Calculated properties

Crystal, Space group, Functional, Remark, Energy of mixing from Rb2NaAlH6 and Cs2NaAlH6 in the Fm-3m structure [meV/atom]
CsRbNaAlH6, "F-43m, #216", PBEsol+D3(BJ), doubtful: it includes the strain energy of another functional's geometry, 3.298